Computed values

## polar orthorhombic HfO$_2$ (Pca2$_1$), Ta$_\text{Hf}$–H$_\text{i}$ complex, charge -3, spin 1/2, about C1 symmetry, nucleus: Hf with 7 O at 2.06 to 2.19 Å, 3.48 Å from the atom with the most spin
HSE06 results
remark: hardly checked against measurements for such a metal; the electron may be partly the host's own; the isotropic part lacks core polarization
¹⁷⁷Hf A-tensor eigenvalue of smallest magnitude: 13.3 MHz
¹⁷⁷Hf HFC principal value A$_{ii}$ (second largest in magnitude): 14.2 MHz
largest-magnitude principal value of the ¹⁷⁷Hf hyperfine tensor: 14.8 MHz

## Hf$_{0.5}$Zr$_{0.5}$O$_2$:Ti (Pca2₁, Ti on 12.5% of cation sites), (001) film at -2% biaxial strain, one quasi-random Hf14Zr14Ti4O64 cell, single domain, axis 1 the long one and 3 along the polarization as counted from fluorite
PBEsol results
remark: not checked against measurements
piezoelectric tensor element e33: -0.78 C/m2
piezoelectric tensor element e31: -1.32 C/m2
piezoelectric tensor element e32: -1.91 C/m2
piezoelectric tensor element e15: -0.17 C/m2
piezoelectric tensor element e24: 0.99 C/m2

## HCOOH adsorbate on bixbyite Y$_2$O$_3$(111) bearing 3.1 bridging F per nm² from fluorination, coverage 0.52 per nm², intact
r2SCAN+rVV10 results
remark: at best metastable, as a reacted form is lower in r2SCAN+rVV10
energy cost of deforming the surface to its adsorbed geometry: 0.72 eV
adsorbate distortion energy: 2.14 eV
interaction energy of adsorbate and substrate frozen in their adsorbed geometries: -4.26 eV
non-local dispersion part of the adsorption energy: -0.23 eV
change in zero-point energy upon adsorption: 0.07 eV
highest harmonic vibrational frequency of the adsorbate: 3785 cm-1

## (111) surface of CaF$_2$, reaction Ca* + 2 F* + pyridine(g) → Ca vacancy + CaF2(py)(g) (py = pyridine) at a top Ca atom (originally bonded to 7 F), 1.52 nm² cell
RPBE//r2SCAN+rVV10 results
remark: not checked against measurements
total reaction energy per atom removed: 3.87 eV

## a single W adatom on Ta(110) with Ge in a quarter of its top layer
r2SCAN+rVV10 results
remark: the adatom is metastable, as it's lower once it enters or rearranges the surface; the clean slab's structure differs between functionals; the added element's arrangement is assumed
d$_{min}$(adatom–Ge) at the lowest-energy adsorption site: 2.48 Å
h$_{ad}$ at the global-minimum site (zero at the clean surface's outermost atom): 1.34 Å
Bader partial charge at the energetically preferred site: -0.53 e
absolute Hirshfeld spin moment of the adatom at its most stable site: 0.00 μB

## homogeneous gas-phase protolytic reaction between Al(OH)Cl2 and H2O producing Al(OH)2Cl and HCl
PBE0-D3(BJ)//ωB97X-D3(BJ) results
enthalpy of reaction at 298 K: 22.0 kJ/mol

## In-Ga-Zn oxide (amorphous, 2:3:1 metal atomic ratio), O atom (bonded to 3 Ga; 3.03 Å from the defect) at an O vacancy with one H 2.5 Å away (charge -1; as H on metal; the missing O was bonded to 2 Ga and 1 Zn; the metals nearest to the vacant site are Ga at 1.4 Å, Zn at 1.6 Å, Ga at 2.9 Å, Ga at 3.4 Å and Zn at 3.4 Å)
LAK on r2SCAN geometries results
remark: such values missed their lab check; a learned potential made the glass; metals trap two of the electrons, and in HSE06 such forms are almost never as stable as charge +1
¹⁷O quadrupole coupling constant (C_Q): 3.84 MHz

## Ta$_2$Si (tantalum silicide) (I4/mcm), free-standing (101) slab, 1.76 nm thick,, 27 atomic layers, both faces Ta-terminated and cut 0.34 Å above the next Si layer
r2SCAN results
remark: not checked against measurements
formation energy per atom relative to the parent bulk crystal at 0 K: 0.313 eV per atom
effective surface energy γ$_{eff}$ at 0 K (excess energy per nominal area): 2.75 J/m2

## a-SiOCN (11 at.% H, Si$_{40}$O$_{40}$N$_{18}$C$_{10}$H$_{14}$ supercell), reaction Si-O + H2S → Si-SH + H-O of one molecule with one Si-O bond, at one 1.61 Å bond picked as typical, with the attacked Si bonded to 2 O, 1 N and 1 C, and the leaving O to 2 Si at an angle of 152° to the bond
r2SCAN+rVV10 results
remark: barely checked against measurements; the glass is a bond-switching model; probably about 0.2 eV too low, to judge by coupled cluster on molecules; the attacked bond doesn't fully break
E$_{TS}$ (vs. free gas + empty glass): 2.38 eV
E$_a$ (from the molecule's lowest state next to the bond): 1.94 eV

## HfZrO$_4$ (hafnium zirconium oxide) (Pc), C$_\text{O}$–C$_\text{O}$ complex, polar orthorhombic phase, Hf and Zr in alternate (001) planes, charge -1, spin 1/2, on the O site with 2 Hf and 2 Zr at a mean 2.19 Å and the O site with 2 Hf and 2 Zr at a mean 2.19 Å, about C1 symmetry, nucleus: Hf with 6 O at 2.05 to 2.26 Å and 1 C at 2.33 Å, 3.57 Å from the atom with the most spin
HSE06 results
remark: hardly checked against measurements for such a metal; this charge is never the stable one; the orbital term is left out, and may be large; the isotropic part lacks core polarization
A$_{iso}$(¹⁷⁷Hf): 70.4 MHz
axial part (A∥ − A$_{iso}$)/2 of the ¹⁷⁷Hf hyperfine tensor: 3.94 MHz

## NbB2 (P6/mmm), In on B's site
r2SCAN results
remark: not checked against measurements; the ideal crystal is unstable in this method
dissolution energy of In with elemental bulk In and B as reference states: 7.55 eV

## undercoordinated As atom with a dangling bond and back bonds to two Ga and one In near the interface between Al$_2$O$_3$ and (110) In$_{0.5}$Ga$_{0.5}$As, 1.0 Å into the In0.5Ga0.5As from interface 1, the upper (110) face of In0.5Ga0.5As against Al2O3, total charge 0, reaction: As• + H2O → As-OH + H
r2SCAN results
remark: one path at one site in one model; the released atom ends up bonded, not free; an end point may not be fully relaxed; more than one step, with one saddle converged; the path dips below its start; only H's modes are counted, with one too many at the saddle; not checked against measurements
ZPE(TS) − ZPE(initial state), H isotope: -0.126 eV
zero-point energy contribution to the forward reaction barrier for deuterium: -0.089 eV
zero-point energy correction to the reverse barrier for hydrogen: -0.003 eV
ΔZPE‡_rev (D): -0.002 eV
zero-point vibrational energy (ZPVE) correction to the energy of reaction, with H: -0.124 eV
ZPE(final state) − ZPE(initial state), D isotope: -0.087 eV

## single Mn adatom at a densely packed step edge of Rh(100)
transition-state theory on RPBE with PBEsol's prefactor results
remark: the same calculation in r2SCAN+rVV10 missed its lab check on barriers; the prefactor is assumed, and may be tenfold off
push-out rate per path for descending the step at 25 °C: 1.1e-05 s⁻¹
push-out rate per path for descending the step at 100 °C: 0.036 s⁻¹
push-out rate per path for descending the step at 250 °C: 370 s⁻¹
push-out rate per path for descending the step at 400 °C: 62000 s⁻¹

## alpha-Al2O3 (R-3c), Pt on Al's site, charge -1, spin 1, about C3 symmetry, nucleus: Pt with 6 O at 2.09 to 2.22 Å, part of the defect and with the most spin
HSE06 results
remark: transition-metal guests' couplings missed their lab check; much of the isotropic part may be the PAW potential's error; the orbital term is left out, and may be large
smallest-magnitude principal value of the ¹⁹⁵Pt hyperfine tensor: -1402 MHz
intermediate-magnitude principal value of the ¹⁹⁵Pt hyperfine tensor: -1402 MHz
principal component of A(¹⁹⁵Pt) with the largest absolute value: -1477 MHz
¹⁹⁵Pt isotropic hyperfine coupling, core-polarization part: -1417 MHz

## Bi at the Σ3 (112)[1-10] symmetric tilt grain boundary in bcc Mo, one solute atom per 0.73 nm²
r2SCAN results
remark: not checked against measurements
solute energy at the most stable free-surface site on either side of the fracture, relative to substitutional solution in bulk Mo (negative = segregates): -4.52 eV

## rhombohedral Sb$_2$Te$_3$ (R$\bar{3}$m), Re$_\text{Sb}$ center
HSE06 results
remark: a lower state may be missing; this method missed its lab check
highest thermodynamically stable charge state: 1 e

## Hf (P63/mmc), in shear on (0001) along [2-1-10], other stresses relaxed
r2SCAN results
ε$_⊥$ (normal to the slip plane) at shear strain γ = 1.4%: 0.0 %
ε$_⊥$ (normal to the slip plane) at shear strain γ = 3.5%: 0.1 %
ε$_⊥$ (normal to the slip plane) at shear strain γ = 7%: 0.2 %
ε$_⊥$ (normal to the slip plane) at shear strain γ = 10.5%: 0.5 %
ε$_⊥$ (normal to the slip plane) at shear strain γ = 14%: 0.8 %
ε$_⊥$ (normal to the slip plane) at shear strain γ = 17.5%: 1.1 %

## tetragonal α-cristobalite SiO$_2$(101) slab covered by 2.4 OSi(CH3)3 and 2.4 OH per nm², etch step (*O)Si(CH3)3 + HF(g) + H2O(g) → *OH + H2O(g) + SiF(CH3)3(g) (HF breaking the last Si-O back bond, with H2O as the proton's relay), 1.63 nm² cell
transition-state theory on r2SCAN+rVV10 results
remark: this method missed its lab check on barriers
log10 of the surface reaction rate constant in s⁻¹ at 25 °C, from the adsorbed state: -16.0
log10 of the surface reaction rate constant in s⁻¹ at 250 °C, from the adsorbed state: -4.1
log10 of the surface reaction rate constant in s⁻¹ at 600 °C, from the adsorbed state: 2.2

## Pt2Al3 (P-3m1), free-standing 0.97 nm diameter [0001] nanowire, 24 atoms per repeat, as Al14Pt10
RPBE on rescaled r2SCAN geometries results
DOS at E$_F$: 0.356 states/(eV atom)

## orthorhombic GeSe, Si$_\text{i}$ center
r2SCAN+rVV10 results
remark: this charge state isn't settled
d$_{NN}$(Si–Se) at q = -2: 2.24 Å

## hafnon (HfSiO$_4$), F$_\text{O}$–N$_\text{O}$ complex, charge +1, spin 1/2, about Cs symmetry, nucleus: Hf with 6 O at 2.05 to 2.24 Å, 1 N at 2.19 Å and 1 F at 2.61 Å, 2.19 Å from the atom with the most spin
PBEsol on HSE06 geometries results
remark: the isotropic part lacks core polarization
A$_{iso}$(¹⁷⁷Hf): -20.9 MHz
axial part (A∥ − A$_{iso}$)/2 of the ¹⁷⁷Hf hyperfine tensor: -1.05 MHz

## orthorhombic Hf0.5Zr0.5O2(100) on amorphous SiO2, Hf atom (bonded to 6 O at 1.94 to 2.54 Å and 1 H at 2.10 Å; bonded to the added H; 1.3 Å into the orthorhombic Hf0.5Zr0.5O2 from the interface) at an O vacancy with added H (charge -1; 0.3 Å into the amorphous SiO2 from the interface) in a stack
PBEsol ΔSCF on HSE06 geometries results
remark: atoms' shifts narrowly missed their lab check; one small model of the interface; the alloy is an ordered stand-in; atoms move off their sites; the frozen core made Hf's shifts 21% too large in test molecules
Hf 4f binding energy shift with respect to the same atom without the defect: -0.63 eV
ΔE$_B$^initial(Hf 4f) vs. the same atom without the defect: -0.38 eV
final-state relaxation contribution to the Hf 4f BE shift vs. the same atom with no defect: -0.25 eV

## rock salt ZnO with Na on 8.33% of the cation sites and Y on 8.33% of the cation sites, stress-free, one quasi-random Zn40Na4Y4O48 cell
r2SCAN+rVV10 results
remark: not checked against measurements
a: 4.333 Å

## rock-salt PbS, K$_\text{Pb}$ center
r2SCAN+rVV10 results
d$_{NN}$(K–S) at q = -1: 3.05 Å
K displacement from the ideal lattice site, charge state -1: 0.01 Å

## elementary step BH$_2$N(C(CH$_3$)(NCH$_3$))(CH$_3$)* → BH$_2$* + Me-amd* on the (10$\bar{1}$5) surface of ruthenium, Me-amd: N,N'-dimethylacetamidinate
rev-vdW-DF2 results
remark: this method missed its lab check; a lower, chelated state may have been missed
E$_{TS}$ − E$_{IS}$, with the adsorbed reactant as initial state: 0.81 eV

## c-Si, S$_\text{Si}$–Ni$_\text{i}$ complex, charge 0, atom: S with 1 Ni at 2.17 Å and 3 Si at 2.22 to 2.37 Å, part of the defect
PBEsol ΔSCF on r2SCAN geometries results
remark: such values missed their lab check, which had only other elements; one k-point can split like atoms by about 0.3 eV; less sure, as charge may have moved towards the hole
S 2p core-level shift with respect to S_Si in the 0 charge state: -0.14 eV

## intermediate of the vapour-phase ligand exchange TaI$_5$ + Al(N(CH$_3$)$_2$)3 -> Ta(N(CH$_3$)$_2$)I4 + Al(N(CH$_3$)$_2$)2I, singlet, with both the old and the new bonds
r2SCAN-D4//ωB97X-D3(BJ) results
remark: not checked against measurements
298 K enthalpy referenced to the isolated reactants: -94.6 kJ/mol

## polar orthorhombic (Pca21) Hf0.5Zr0.5O2 with Lu on 6.25% of the cation sites and compensating vacancies on 1.56% of the O sites, (001) film at 0% biaxial strain, one quasi-random Hf15Zr15Lu2O63 cell, uniform polarization reversal with oxygen crossing the cation planes, through Pbcm
LDA results
remark: the same calculation in r2SCAN+rVV10 missed its lab check; real films switch at far lower fields
E$_c$,int from the path's maximum slope, forward direction: 18.5 MV/cm
theoretical intrinsic coercivity from the steepest slope of the polarization-reversal path, backward: 17.2 MV/cm

## h-BN (P63/mmc), C on N's site next to interstitial H, at the measured lattice, charge -1, spin 1/2, about C3v symmetry, nucleus: B with 3 N at 1.48 Å and 1 H at 1.55 Å, 1.55 Å from the atom with the most spin
HSE06 results
remark: this charge is never the stable one; in a test radical the isotropic part was over 25% off the all-electron value
boron-11 hyperfine tensor eigenvalue closest to zero: 49.4 MHz
middle ¹¹B hyperfine tensor eigenvalue (ordered by magnitude): 49.4 MHz
¹¹B hyperfine tensor eigenvalue of largest magnitude: 114 MHz
part of the ¹¹B hyperfine constant a$_{iso}$ due to core-electron spin polarization: -27.2 MHz

## InGaZnO$_4$ (indium gallium zinc oxide) (P2/m), N$_\text{i}$ center, Ga and Zn ordered in rows, charge 0, spin 1/2, about Cs symmetry, nucleus: In with 6 O at 2.11 to 2.26 Å, 2.93 Å from the atom with the most spin, mean of 2 alike
r2SCAN on HSE06 geometries results
¹¹⁵In nuclear quadrupole coupling constant: 184 MHz
spin-up minus spin-down electron count in the atom's Voronoi cell: 0.009 electrons

## P replacing In near the interface between pseudomorphic In$_{0.5}$Ga$_{0.5}$As and the InP(001) substrate, 3.8 Å into the InP from interface 1, at a site bonded to 4 P, Fermi level at the VBM of In0.5Ga0.5As, against black P and tetragonal In
r2SCAN results
remark: one site in one model; not checked against measurements
E$_f$ (q = +2): 2.21 eV
E$_f$ (q = +1): 2.41 eV
E$_f$ (q = 0): 2.76 eV
E$_f$ (q = -1): 3.73 eV

## pristine (0001) surface of hexagonal La$_2$O$_3$, ordered monolayer of the thiol C4H10S (R-SH → RS* + H*, R = butyl, H* on a surface anion), 2.99 molecules per nm², 2 per cell
rev-vdW-DF2 results
remark: includes a rearrangement of the surface
number of gauche dihedrals in the tail chains: 0 per cell
average number of bonds formed with the substrate: 3 per molecule
average S(molecule)–La(surface) bond distance: 3.10 Å